With r2SCAN+U, we obtain for TiV(PO4)2 in C2/m a rigidity modulus of 68 GPa and a Young modulus of 170 GPa. Calculations on AgZn2InPo4 in I-42m with Boltzmann equation in r2SCAN yield a r2SCAN BTE coherent share of κ_lat at room temperature of 2.96 % and an average relative linewidth ⟨Γ/ω⟩ at room temperature from the r2SCAN phonon Boltzmann equation of 2.26 %. Calculations on the (111) surface of Fe-Pt compound Fe13Pt3 in Amm2 with r2SCAN meta-GGA yield a surface energy per unit area of 2.3 J/m². With r2SCAN meta-GGA, we obtain for chalcopyrite CuGaTe2 a D_calc of 5.91 g/cm³, an energy relative to competing phases of -36 meV/atom and an E_coh of 3.16 eV atom⁻¹. As measured, it has a density of 5.99 g/cm³ (chalcopyrite) and a cohesive energy of 3.239 eV per atom (heat of atomization).